* CaMg3P2N6 (space group No. 1): PET-OMat-S (machine-learned potential) lowest zone-centre optic mode frequency (negative when imaginary) 190.0 cm-1